DFT results

Task: estimate the DFT (PBEsol) result for Mo substituting for V in ZrVAg (P4/nmm) (1 in 8).
Answer: density of states within about 0.4 eV of the Fermi level 0.865 states/eV per atom

Q: What does DFT (PBEsol) give for Co substituting for Ni in YNiIn2 (Cmcm) (1 in 8)?
A: The density of states within about 0.4 eV of the Fermi level is 0.524 states/eV per atom.

Q: What does DFT (PBEsol) give for a silicon atom occupying a carbon lattice site (next to 2 Ge and 2 Sn) in SnGe5C2 (Cm) (1 in 8) (remark: doubtful: it relaxed to a cell whose proportions differ from the given one's by over 8%)?
A: The density of states within about 0.4 eV of the Fermi level is 0.079 states/eV per atom.

Task: estimate the SOGGA result for neutral oxygen in an interstitial position in Cu3Ag4 (I4mm) (35-atom cell).
Answer: density of states within about 0.4 eV of the Fermi level 0.267 states/eV per atom

Task: estimate the DFT (r2SCAN) result for a zinc atom occupying a thallium lattice site in NiCuTl2F6 (P4/mmm) (1 in 6) (remark: not the ground state).
Answer: density of states within about 0.4 eV of the Fermi level 0.083 states/eV per atom, spin polarisation near the Fermi level -98.13 %, net spin moment of the cell 8 μB and largest spin moment on one atom 1.763 μB

Task: estimate the hybrid DFT (HSE06) result for a neutral Ti-on-Al antisite in TiNiAl2 (P4/mmm) (32-atom cell).
Answer: density of states within about 0.4 eV of the Fermi level 0.399 states/eV per atom

Task: estimate the OFR2 result for a selenium atom occupying a sulfur lattice site (site 2 of 4) in Y5S7 (C2/m) (1 in 21).
Answer: density of states within about 0.4 eV of the Fermi level 0.174 states/eV per atom

Q: What does DFT-LDA give for a cadmium atom occupying a copper lattice site in Sn2CuS4 (I41/amd) (1 in 4)?
A: The density of states within about 0.4 eV of the Fermi level is 0.406 states/eV per atom.

Q: What does hybrid DFT (HSE06) give for a titanium atom occupying a platinum lattice site in niggliite (SnPt) (1 in 16)?
A: The density of states within about 0.4 eV of the Fermi level is 0.334 states/eV per atom.

Task: estimate the DFT (PBEsol) result for O substituting for N (next to 3 Ta and 3 V) in TaNbV2N4 (P-6m2) (1 in 16).
Answer: density of states within about 0.4 eV of the Fermi level 0.331 states/eV per atom

Task: estimate the hybrid DFT (HSE06) result for Fe substituting for Rh in ScHfRhZn (F-43m) (1 in 8).
Answer: density of states within about 0.4 eV of the Fermi level 0.408 states/eV per atom

Task: estimate the DFT (r2SCAN) result for an oxygen atom occupying a boron lattice site in Pt6Ba2BGe (R-3m) (1 in 4) (remark: doubtful).
Answer: density of states within about 0.4 eV of the Fermi level 0.311 states/eV per atom

Task: estimate the DFT-LDA result for Sc2ZnAl3 (Pmm2) (remark: doubtful).
Answer: density of states within about 0.4 eV of the Fermi level 0.542 states/eV per atom

Task: estimate the HSEsol result for InBa3O (R-3m).
Answer: density of states within about 0.4 eV of the Fermi level 0.690 states/eV per atom

Task: estimate the r2SCAN+rVV10 result for a neutral Mn-on-Si antisite in CrMnCoSi (F-43m) (32-atom cell) (remark: doubtful: the run may have ended in a false, metastable or unconverged electronic or spin state).
Answer: density of states within about 0.4 eV of the Fermi level 0.415 states/eV per atom, spin polarisation near the Fermi level 48.38 %, net spin moment of the cell 66.99 μB and largest spin moment on one atom 3.645 μB

Task: estimate the DFT (PBEsol) result for ZnNiCoHf (F-43m).
Answer: density of states within about 0.4 eV of the Fermi level 0.698 states/eV per atom

Q: What does DFT (PBEsol) give for Au substituting for Pd (site 1 of 3) in Ba4Pd3Cu (Pmm2) (1 in 12)?
A: The density of states within about 0.4 eV of the Fermi level is 0.522 states/eV per atom.

Task: estimate the DFT (r2SCAN) result for a neutral iron-on-nickel antisite (site 3 of 3) in Ni7Fe (P4/mmm) (32-atom cell).
Answer: density of states within about 0.4 eV of the Fermi level 0.860 states/eV per atom, spin polarisation near the Fermi level -67.29 %, net spin moment of the cell 34.29 μB and largest spin moment on one atom 3.167 μB

Q: What does r2SCAN+D3(BJ) give for Y substituting for Hf in HfTiTe4 (P2/m) (1 in 4)?
A: The density of states within about 0.4 eV of the Fermi level is 0.276 states/eV per atom.

Task: estimate the DFT (PBEsol) result for Ni substituting for Pd (next to 4 Hf and 8 Pd) in ScHfPd6 (P4/mmm) (1 in 24) (remark: doubtful: the average over energy may be far from the value at the Fermi level itself, and can even change the other way).
Answer: density of states within about 0.4 eV of the Fermi level 0.419 states/eV per atom

Q: What does r2SCAN+rVV10 give for Hf4NiSi (P4/mcc)?
A: The density of states within about 0.4 eV of the Fermi level is 0.889 states/eV per atom.

Q: What does DFT-LDA give for Cu substituting for Ag (10-fold site) in SrAg8Ga4 (P-1) (1 in 16)?
A: The density of states within about 0.4 eV of the Fermi level is 0.305 states/eV per atom.

Task: estimate the HISS result for a neutral missing germanium atom (site 8 of 10) in Ge10SiC (Cm) (36-atom cell).
Answer: density of states within about 0.4 eV of the Fermi level 0.119 states/eV per atom

Q: What does DFT (r2SCAN) give for Ba3Hf2BiO9 (P-3) (remark: doubtful: the average over energy may be far from the value at the Fermi level itself, and can even change the other way)?
A: The density of states within about 0.4 eV of the Fermi level is 0.180 states/eV per atom.

Task: estimate the DFT (PBEsol) result for Co4GdB (P6/mmm).
Answer: density of states within about 0.4 eV of the Fermi level 1.184 states/eV per atom, spin polarisation near the Fermi level -45.65 % and largest spin moment on one atom 6.867 μB

Task: estimate the DFT (r2SCAN) result for Zn substituting for Ag in Zr2AuAg (I4/mmm) (1 in 8).
Answer: density of states within about 0.4 eV of the Fermi level 0.935 states/eV per atom

Task: estimate the MS1 result for an antimony atom occupying a niobium lattice site in C15 Cr2Nb (Fd-3m) (1 in 8).
Answer: density of states within about 0.4 eV of the Fermi level 0.862 states/eV per atom

Task: estimate the HISS result for CsCl-type RhIn (Pm-3m).
Answer: density of states within about 0.4 eV of the Fermi level 0.379 states/eV per atom

Task: estimate the N12 result for S substituting for Se (4-fold site) in Fe3Se4 (R-3) (1 in 16) (remark: doubtful: the average over energy may be far from the value at the Fermi level itself, and can even change the other way).
Answer: density of states within about 0.4 eV of the Fermi level 0.714 states/eV per atom and spin polarisation near the Fermi level -1.92 %

Q: What does DFT-LDA give for a neutral missing yttrium atom (site 2 of 3) in ZrY5Sb6 (C2/m) (36-atom cell)?
A: The density of states within about 0.4 eV of the Fermi level is 0.264 states/eV per atom.

Task: estimate the DFT (PBEsol) result for a chromium atom occupying a niobium lattice site in niobium monosulfide (P3m1) (1 in 18).
Answer: density of states within about 0.4 eV of the Fermi level 0.575 states/eV per atom, spin polarisation near the Fermi level 0.97 %, net spin moment of the cell 2.67 μB and largest spin moment on one atom 2.604 μB

Task: estimate the r2SCAN+D3(BJ)-ATM+SOC result for a phosphorus atom occupying a nitrogen lattice site in AgIrBa2N (P4/mmm) (1 in 6).
Answer: density of states within about 0.4 eV of the Fermi level 0.381 states/eV per atom